Calculated properties

Calculations on O at an interstitial site in amorphous InGaZnO4 formed by cooling at 270 K/ps (at a site where it rests at charge 0 as a peroxide ion, with O bonded to Zn at 2.02 Å, Ga at 2.06 Å, and O bonded to Ga at 1.98 Å, Zn at 2.03 Å, Fermi level at the conduction band minimum, against ½O2) with DD-PBE0 (remark: a learned potential made the glass; not checked against measurements, and a related check on crystals missed; one site in one model; includes a lasting rearrangement of the glass) yield an E_f (q = 0) of 0.55 eV and an E_f (q = -2) of -2.74 eV.
With transition-state theory on r2SCAN+rVV10, we obtain for the reaction OH* + triazole → C2H2N3* + H2O (triazole = 1,2,4-triazole) on amorphous SiO2 with 4.1×10¹⁴ OH/cm² (supercell area 1.45 nm², p_gas = 10 Pa) (remark: this method missed its lab check on sticking probabilities; one patch of a glass that a learned potential made; the slab has a lower form) a log10 of the net turnover frequency in s⁻¹ at 150 °C, neglecting competing reactions of -5.2, a log10 of the net turnover frequency in s⁻¹ at 250 °C, neglecting competing reactions of -3.7, a log10 of the net turnover frequency in s⁻¹ at 350 °C, neglecting competing reactions of -3.4 and a log10 of the net turnover frequency in s⁻¹ at 450 °C, neglecting competing reactions of -3.1.